Computed values

r²SCAN+D3(BJ) predicts that Mg2CdZn2Se5 (I-4m2) has a hole effective mass m<sub>h</sub>* harmonically averaged over directions of 0.414 m0. HSE06 gives Sc<sub>3</sub>ZnO (scandium zinc oxide) (P6<sub>3</sub>/m) a theoretical band gap of 0.0 eV. HSE06 gives the Hf-Ta-Al compound Hf<sub>2</sub>Ta<sub>2</sub>Al<sub>3</sub> (P6/mmm) a lowest zone-centre optic mode frequency (negative when imaginary) of 76.76 1/cm. LDA gives PbSi<sub>3</sub>Ge<sub>4</sub> (Pm) an electronic DOS in a window of about ±0.2 eV centered on the Fermi energy of 0.040 states/eV per atom. PBEsol predicts that the Co-Ni compound Co<sub>4</sub>Ni (Immm) has a lowest zone-centre optic mode frequency (negative when imaginary) of 122.7 1/cm. LDA (VWN) predicts that chalcopyrite BeSiN2 (I-42d) (at 10 GPa) has a theoretical direct band gap of 3.487 eV. HSE06 gives RbCdAsBr3Cl3 (P1) a theoretical band gap of 4.1 eV. r2SCAN gives Au<sub>2</sub>Mg<sub>2</sub>Cs<sub>2</sub>Se<sub>3</sub>S (Cm) (remark: doubtful) a hole effective mass m<sub>h</sub>* harmonically averaged over directions of 0.550 m0.